[evGW0@r²SCAN] PbZnSe2 in I-42d: calculated bandgap = 1.48 eV
[HSE06+D3] C₂₀H₁₄N₂ in P1̄, triclinic, at 3 GPa: calculated bandgap = 2.65 eV
[HSE06 hybrid DFT] ordered Sr₂Al₂.₅Ga₀.₅ in Amm2, orthorhombic: calculated bandgap = 0.00 eV
[HSE06+D3(BJ)] Au₂SnBr₈ in P1̄, triclinic: calculated bandgap = 0.47 eV
[HSE06 hybrid DFT] ZnO in P3m1: calculated bandgap = 2.41 eV [lab value: ZnO (phase not stated): band gap = 3.37 eV (direct, bulk, approximate)]
[N12-SX] ordered GeSe₀.₅Te₀.₅, two-dimensional (2D) nanosheet, -1.5% biaxial strain in its plane (remark: doubtful: it relaxed to a cell whose proportions differ from the given one's by over 8%): calculated bandgap = 0.95 eV
[TPSSh] Li2ZnGeS4 in C2: calculated bandgap = 3.65 eV [lab value: Li2ZnGeS4 (β, monoclinic, Pc): band gap = 3.49 eV]
[GGA-PBEsol] TaCo2 in Fd-3m, +0.75% biaxial strain in the (001) plane: calculated bandgap = 0.00 eV
[MS1] Al₂InN₂P in P3m1, trigonal: calculated bandgap = 0.00 eV
[HSEsol] Sn₂InLu in P4/nmm, tetragonal: calculated bandgap = 0.00 eV
[rVV10] AgPd₂Cr in P4/mmm, tetragonal, at 8 GPa: calculated bandgap = 0.00 eV
[HSE06+D3(BJ)] Ti₃S₅Te in P31m, trigonal (remark: doubtful): calculated bandgap = 0.28 eV